Calculated properties

formula, case, theory, remark, Fermi level position with respect to the valence band edge (EF − Ev) [eV], optical effective mass of electrons m*_opt [m0], plasma energy Ep without background dielectric screening [eV]
F-43m SiGe with [Sb_Ge] = 1.5×10²¹ cm⁻³ (6.25% of Ge sites), "neutral dopants arranged periodically in an ordered alloy, fixed undoped r2SCAN cell, without spin-orbit interaction", HSE06 on r2SCAN geometries, this method missed its lab check; the sampled k-points may miss some valleys, 1.405, 0.374, 2.32
4H-SiC (P63mc) with As on 1.56% of the Si sites (7.6×10²⁰ cm⁻³), "periodic array of neutral dopants, site beside 4 C (quasi-cubic), at the undoped r2SCAN lattice, site symmetry 3m, no spin-orbit coupling", r2SCAN, "the same calculation in HSE06 missed its lab check; another form is close in energy, and other methods may prefer it", 2.848, 0.456, 1.51